{"compound": "Rb3PaPu3Se8", "space_group": "R-3m, No. 166", "method": "r²SCAN+rVV10", "electron density-of-states effective mass [m_0]": 17, "effective density of states in the conduction band at 300 K [cm^-3]": 1.8e+21, "energy offset of the next same-spin conduction band [eV]": 0.01, "opposite-spin CB edge relative to the overall CB minimum [eV]": 0.97, "valence band DOS mass [m_0]": 8.0, "300 K effective density of valence-band states NV [cm^-3]": 5.7e+20}
{"compound": "Sc2Br3", "space_group": "C2/m, No. 12", "method": "r²SCAN+rVV10", "electron density-of-states effective mass [m_0]": 3.0, "effective density of states in the conduction band at 300 K [cm^-3]": 1.3e+20, "ΔE to next CB [eV]": 0.18, "hole mass [m_0]": 4.4, "valence band DOS mass [m_0]": 4.5, "300 K effective density of valence-band states NV [cm^-3]": 2.4e+20}
{"compound": "CdIn2Br4", "space_group": "Pbam", "method": "r²SCAN+rVV10", "electron density-of-states effective mass [m_0]": 1.2, "effective density of states in the conduction band at 300 K [cm^-3]": 3.2e+19, "ΔE to next CB [eV]": 0.00, "hole mass [m_0]": 0.84, "valence band DOS mass [m_0]": 1.3, "300 K effective density of valence-band states NV [cm^-3]": 3.9e+19}
{"compound": "TiNb3O6", "space_group": "R-3, No. 148", "method": "r²SCAN+U", "electron density-of-states effective mass [m_0]": 7.0, "effective density of states in the conduction band at 300 K [cm^-3]": 4.7e+20, "ΔE to next CB [eV]": 0.35, "hole mass [m_0]": 3.0, "valence band DOS mass [m_0]": 4.5, "300 K effective density of valence-band states NV [cm^-3]": 2.4e+20}
{"compound": "Cu2NiSnSe4 (copper nickel tin selenide)", "space_group": "P1, No. 1", "method": "r2SCAN", "electron density-of-states effective mass [m_0]": 6.5, "effective density of states in the conduction band at 300 K [cm^-3]": 4.2e+20, "energy offset of the next same-spin conduction band [eV]": 0.01, "hole mass [m_0]": 1.5, "valence band DOS mass [m_0]": 2.5, "300 K effective density of valence-band states NV [cm^-3]": 9.6e+19}
{"compound": "Ba2AsAt", "space_group": "R-3m, No. 166", "method": "r²SCAN+rVV10", "electron density-of-states effective mass [m_0]": 1.1, "effective density of states in the conduction band at 300 K [cm^-3]": 2.9e+19, "ΔE to next CB [eV]": 1.57, "hole mass [m_0]": 4.3, "valence band DOS mass [m_0]": 8.4, "300 K effective density of valence-band states NV [cm^-3]": 6.1e+20}
{"compound": "Ra2VCl6", "space_group": "P2_1/c, No. 14", "method": "r²SCAN+U+rVV10", "electron density-of-states effective mass [m_0]": 0.85, "effective density of states in the conduction band at 300 K [cm^-3]": 2e+19, "energy offset of the next same-spin conduction band [eV]": 0.00, "hole mass [m_0]": 5.4, "valence band DOS mass [m_0]": 5.7, "300 K effective density of valence-band states NV [cm^-3]": 3.4e+20}
{"compound": "Rb2(H6TeO6)(SO4)", "space_group": "P2_1/c, No. 14", "method": "r2SCAN", "electron density-of-states effective mass [m_0]": 0.87, "effective density of states in the conduction band at 300 K [cm^-3]": 2.1e+19, "ΔE to next CB [eV]": 0.28, "valence band DOS mass [m_0]": 32, "300 K effective density of valence-band states NV [cm^-3]": 4.6e+21, "ΔE(VB1–VB2) [eV]": 0.00}
{"compound": "CuScSnSeS2", "space_group": "Cmcm, No. 63", "method": "r2SCAN", "electron density-of-states effective mass [m_0]": 1.4, "effective density of states in the conduction band at 300 K [cm^-3]": 4.1e+19, "ΔE to next CB [eV]": 0.35, "hole mass [m_0]": 1.0, "valence band DOS mass [m_0]": 1.8, "300 K effective density of valence-band states NV [cm^-3]": 6e+19}
{"compound": "BaPuCl6", "space_group": "R-3, No. 148", "method": "r²SCAN+rVV10", "electron density-of-states effective mass [m_0]": 9.5, "effective density of states in the conduction band at 300 K [cm^-3]": 7.4e+20, "energy offset of the next same-spin conduction band [eV]": 0.32, "opposite-spin CB edge relative to the overall CB minimum [eV]": 1.04, "hole mass [m_0]": 10, "valence band DOS mass [m_0]": 6.4}
{"compound": "K4ScPu3S8", "space_group": "R-3m, No. 166", "method": "r²SCAN+rVV10", "electron density-of-states effective mass [m_0]": 17, "effective density of states in the conduction band at 300 K [cm^-3]": 1.7e+21, "energy offset of the next same-spin conduction band [eV]": 0.00, "opposite-spin CB edge relative to the overall CB minimum [eV]": 0.48, "valence band DOS mass [m_0]": 15, "300 K effective density of valence-band states NV [cm^-3]": 1.4e+21}
{"compound": "SrF4", "space_group": "C2/m, No. 12", "method": "r2SCAN", "electron density-of-states effective mass [m_0]": 28, "effective density of states in the conduction band at 300 K [cm^-3]": 3.7e+21, "hole mass [m_0]": 2.0, "valence band DOS mass [m_0]": 8.9, "300 K effective density of valence-band states NV [cm^-3]": 6.7e+20, "ΔE(VB1–VB2) [eV]": 0.11}